{"compound": "hydroxylated MgO(111) (13.1 bridging OH/nm²) after OH → Cl exchange at 13.1 sites per nm²", "system": "0.92 nm² cell", "method": "r2SCAN+rVV10", "remark": "a rebuilt layer, which a real surface needn't reach; from a provisional projection", "average ICOHP of the Cl-Mg bonds for added Cl coordinated to 2 Mg [eV]": -1.46, "mean Cl-Mg bond order (ICOBI) for added Cl bonded to 2 Mg": 0.20}